When an As-for-S substitution (site 3 of 3) in Sn₂S₃Se [P3m1, #156] (1-in-12 replacement) is calculated with PBE+D3 (remark: doubtful: the moment doesn't fit the electron count, so bands are partly filled on this k-mesh), the total magnetic moment per cell is 0.686 μB and the largest atomic spin magnetic moment is 0.270 μB.